First-principles data

* reaction SnFCl₃⁺(g) → SnCl₃(g) + F⁺(g): ωB97M-V//ωB97X-D3(BJ) (remark: not checked against measurements) dissociation energy (T = 0 K) 10.45 eV